the reaction CHCO* → CHC* + O* on Rh(111) precovered with 6.0 O per nm², 1.01 nm² cell by r2SCAN+rVV10//rev-vdW-DF2 (remark: not checked against measurements; the slab's lower magnetic state isn't used) => reaction energy relative to isolated adsorbed species, without coadsorbate interactions 0.83 eV
hydroxylated (-111) surface of monoclinic HfO2, bearing 2.3 terminal and 2.3 bridging OH groups per square nanometre, reaction O-Hf(NEtMe)3* → O-HfH(NEtMe)2* + MeN=CHMe (β-hydride elimination; following O-H* + Hf(NEtMe)4 → O-Hf(NEtMe)3* + HNEtMe; the grafted Hf is bonded to two O of the surface), 1.31 nm² cell by RPBE//r2SCAN+rVV10 (remark: not checked against measurements) => energy change of reaction, final state = separated products 1.33 eV, reaction energy including product desorption, at the best site found 0.45 eV, pre-desorption reaction energy (to adsorbed products) 1.76 eV, product desorption energy -0.42 eV